r2SCAN+rVV10 gives a substrate-free Hf₀.₅Zr₀.₅O₂ film 8 cation layers thick, cut parallel to the (001) plane of the tetragonal P42/nmc crystal (indices defined for lattice constants 3.6, 3.6, 5.2 Å, hafnium and zirconium occupying alternate planes, double-sided adsorption with 2 H₂O per side in a 26 Å² cell) (remark: not checked against measurements; it may have no barrier to the lower form; sensitive to the arrangement of H; only metastable) a mean bond length in cation layer 7 (counted from the face with the higher vacuum level) of 2.148 Å and a mean bond length in cation layer 8 (counted from the face with the higher vacuum level) of 2.150 Å.